Crystal & Case & Method & Remark & Result \\
\hline
reaction Mo((CH3)3CN)2(N(CH3)2)2* → Mo((CH3)3CN)2(N(CH3)2)* + N(CH3)2* on Mo(110) precovered with 4.6 NH per nm² & surface cell area 1.75 nm² & r2SCAN+rVV10//rev-vdW-DF2 & the same calculation in rev-vdW-DF2 missed its lab check on clean surfaces' barriers & intrinsic activation energy of the surface step, from the adsorbed reactant 0.44 eV; E_TS − E(gas-phase reactant) -3.54 eV; transition-state energy relative to that on the clean surface, both referenced to the gas phase 1.00 eV \\
surface decomposition of CH3CH(CH2)CH3* to CH3C(CH2)CH3* + H* on the Al termination of Al3Ta(110) & - & rev-vdW-DF2 & this method missed its lab check & intrinsic activation energy of the surface step, from the adsorbed reactant 0.95 eV \\
the reaction SiBr2CH3* → SiBrCH3* + Br* on Si-terminated C54-TiSi2(111) & - & r2SCAN+rVV10//rev-vdW-DF2 & the same calculation in rev-vdW-DF2 missed its lab check & intrinsic activation energy of the surface step, from the adsorbed reactant 0.09 eV \\
the reaction Ti(NH3)I4* → Ti(NH2)(HI)I3* on N/Ti-terminated TiN(100) & - & r2SCAN+rVV10//rev-vdW-DF2 & the same calculation in rev-vdW-DF2 missed its lab check; further bonds break past the saddle; the top lies below the separated reactants or products & intrinsic activation energy of the surface step, from the adsorbed reactant 1.52 eV \\
*COOH → *CO + *OH on the Si-terminated (111) facet of CoSi2 & - & optB88-vdW//rev-vdW-DF2 & the same calculation in rev-vdW-DF2 missed its lab check & intrinsic activation energy of the surface step, from the adsorbed reactant 0.72 eV \\
reaction Rh(cyclo[CH2CHCHCHCHCH])(MeCp)* → Rh(MeCp)* + cyclo[CH2CHCHCHCHCH]* on Rh(111) & - & optB88-vdW//rev-vdW-DF2 & the same calculation in rev-vdW-DF2 missed its lab check; the barrier may be too low, as DFT didn't follow the whole path; the barrier may be far too high, as the path may not begin at the reactant's lowest pose & intrinsic activation energy of the surface step, from the adsorbed reactant 0.69 eV \\
the reaction Ir(cyclo[C(CH2)CHCHCHCH])(cod)* → Ir(cod)* + cyclo[C(CH2)CHCHCHCH]* on Ir(211) & cod: 1,5-cyclooctadiene & r2SCAN+rVV10//rev-vdW-DF2 & the same calculation in rev-vdW-DF2 missed its lab check & intrinsic activation energy of the surface step, from the adsorbed reactant 0.42 eV \\
reaction Al(CH3)3* → Al(CH3)2* + CH3* on Al-terminated θ-CuAl2(001) precovered with 1.6 dmap per nm² & 1.83 nm² cell, dmap: 1-dimethylamino-2-propoxide & r2SCAN+rVV10//rev-vdW-DF2 & the same calculation in rev-vdW-DF2 missed its lab check on clean surfaces' barriers; the layer rearranges into a higher form than its reference, and a lower one may exist & intrinsic activation energy of the surface step, from the adsorbed reactant 0.15 eV; E_TS − E(gas-phase reactant) -0.77 eV \\
H transfer from adsorbed SiHCl to the Ni/Si-terminated NiSi(010) surface (unit cell with b < a < c) to give SiCl* and H* & - & r2SCAN+rVV10//rev-vdW-DF2 & the same calculation in rev-vdW-DF2 missed its lab check; the saddle has no imaginary mode on a rigid slab & intrinsic activation energy of the surface step, from the adsorbed reactant 0.41 eV \\
the reaction SiI2CH3* → SiICH3* + I* on Si-terminated TaSi2(10-12) & - & rev-vdW-DF2 & this method missed its lab check & intrinsic activation energy of the surface step, from the adsorbed reactant 0.11 eV \\
*SiHI → *SiI + *H on the Co/Si-terminated CoSi(100) facet & - & rev-vdW-DF2 & this method missed its lab check; a bond is so stretched that an adsorbate may be little more than its pieces & intrinsic activation energy of the surface step, from the adsorbed reactant 0.09 eV \\
*CHCC → *CH + *C2 on the Al-terminated (100) facet of RuAl & - & optB88-vdW//rev-vdW-DF2 & the same calculation in rev-vdW-DF2 missed its lab check & intrinsic activation energy of the surface step, from the adsorbed reactant 2.05 eV \\
dissociation step *SiCl2(CH3)2 → *SiCl2CH3 + *CH3 on the (110) facet of W & - & optB88-vdW//rev-vdW-DF2 & the same calculation in rev-vdW-DF2 missed its lab check; a lower path, on which other bonds change too, may exist & intrinsic activation energy of the surface step, from the adsorbed reactant 1.00 eV; E_TS − E(gas-phase reactant) 0.26 eV \\
dissociation step *CH2CH → *CH2 + *CH on the (10-15) facet of Ru & - & optB88-vdW//rev-vdW-DF2 & the same calculation in rev-vdW-DF2 missed its lab check & intrinsic activation energy of the surface step, from the adsorbed reactant 0.94 eV \\
scission of BBB* into B2* and B* on the (011) face of PtSi terminated by Si (axes b < a < c) & - & rev-vdW-DF2 & this method missed its lab check; the surface itself rearranges & intrinsic activation energy of the surface step, from the adsorbed reactant 1.15 eV \\
surface reaction SiH2Br(a) → SiH2(a) + Br(a) on the Si termination of TiSi(210) (unit cell axes b < c < a) & - & optB88-vdW//rev-vdW-DF2 & the same calculation in rev-vdW-DF2 missed its lab check & intrinsic activation energy of the surface step, from the adsorbed reactant 0.03 eV \\